1. Mg2BeHgZn2Te6 [C2]: HSE calculated electronic band gap 2.1 eV
2. zircon-type hafnium orthosilicate, (110)-plane biaxial strain: +2%: LDA calculated electronic band gap 5.2 eV; vs lab value: unstrained HfSiO4 (amorphous): band gap 6.0 eV
3. SnCdZnMgSe4 [I-4]: HSE calculated electronic band gap 1.7 eV
4. Ga2Se2S [Cm], (100)-plane biaxial strain: -3%: HSE06+D3(BJ) calculated electronic band gap 1.8 eV